First-principles data

Calculations on VZrC2 (space group R-3m) with DFT-PBEsol yield a DOS within ~0.2 eV of EF of 0.433 states/eV per atom, a mean carrier speed at the Fermi energy of 4.098 10⁵ m/s, a free-carrier plasma energy averaged over all directions of 4.520 eV, a Drude plasma frequency for light polarized in the basal plane of 4.193 eV, a bare c-axis plasma frequency ωp,c of 5.110 eV and a ρ0λ averaged over transport directions of 11.22 10⁻¹⁶ Ω m².

Calculations on ordered Mg₀.₅Zn₀.₅O (space group P4̄m2, No. 115) (ε_biax = -2% in the (100) plane) with rigid-ion Morse (force field) yield an E_strain of 5.772 meV atom⁻¹ and a ⟨σ∥⟩ (tension positive) of -3.790 GPa.

With DFT-PBEsol, we obtain for W₂IrPt (space group Pmm2, No. 25) (remark: without LO-TO splitting) an ω_max(Γ) of 192 cm^-1.

Calculations on HfSiS₄ (space group I4₁/amd, No. 141) with BLYP yield a calculated VBM–CBM gap of 1.73 eV.